Calculated properties

crystal  case  method  remark  result
organosilicate glass (SiCOH) with one methyl group to each Si (modelled as Si22C22O33H66)  reaction Si-CH3 + H2O → Si-OH + CH4 of one molecule with one Si-CH3 bond, at one 1.84 Å bond picked for a low transition state, with the attacked Si bonded to 3 O and 1 C, and the leaving C to 3 H and 1 Si at angles of 111°, 111° and 112° to the bond, before the molecule comes  r2SCAN+rVV10  the glass is a bond-switching model  net atomic charge on the attacked Si (Bader) 3.14 e; Bader charge of the leaving carbon -0.73 e
organosilicate glass (SiCOH) with CH3/Si = 2/3 (Si₂₇C₁₈O₄₅H₅₄ model)  reaction Si-O + HCl → Si-Cl + H-O of one molecule with one Si-O bond, post-reaction configuration for one bond chosen for a low-lying saddle point, originally 1.65 Å long, with target Si attached to 3 O and 1 C and departing O to 2 Si at 127° relative to the bond  r2SCAN+rVV10  the glass is a bond-switching model  net atomic charge on the attacked Si (Bader) 3.08 e; Bader charge of the leaving oxygen -1.46 e; Bader effective charge of the Cl atom originating from the molecule -0.77 e; transferred-H Bader charge 0.63 e
a-SiN:H with 20 at.% H (Si₄₄N₆₂H₂₆ model)  reaction Si-H + HF → Si-F + H2 of one molecule with one Si-H bond, at one 1.48 Å bond picked for a low transition state, with the attacked Si bonded to H at 1.48, N at 1.69, N at 1.72 and N at 1.78 Å, and the leaving H to 1 Si, before the molecule comes  r2SCAN+rVV10  the glass is a bond-switching model  net atomic charge on the attacked Si (Bader) 3.00 e; Bader charge of the leaving hydrogen -0.68 e
a-SiCN:H (39 at.% H, Si₃₆N₂₂C₂₈H₅₄)  reaction Si-H + H2S → Si-SH + H2 of one molecule with one Si-H bond, at one 1.49 Å bond picked as typical, with the attacked Si bonded to H at 1.49, N at 1.73, N at 1.78 and C at 1.95 Å, and the leaving H to 1 Si, with the molecule beside it, before it reacts  r2SCAN+rVV10  the glass is a bond-switching model  net atomic charge on the attacked Si (Bader) 2.88 e; Bader charge of the leaving hydrogen -0.68 e; Bader effective charge of the S atom originating from the molecule 0.06 e; transferred-H Bader charge -0.02 e